Calculations on orthorhombic LaYSe3 (Pnma, orthorhombic) with r2SCAN+rVV10 yield a mean atomic volume of 28 Å³ per atom.